Formula & Symmetry & System & Theory & Mean carrier speed at the Fermi energy [10⁵ m/s] & Arithmetic mean of the Voigt and Reuss shear moduli [GPa] & VRH Young's modulus [GPa] & Elastic tensor component C11 [GPa] & Elastic tensor component C12 [GPa] & Elastic tensor component C44 [GPa] \\
\hline
B2 IrAl & Pm-3m & at 2.5 GPa & PBEsol & 4.678 & 105.0 & 277.8 & 347.7 & 217.6 & 144.8 \\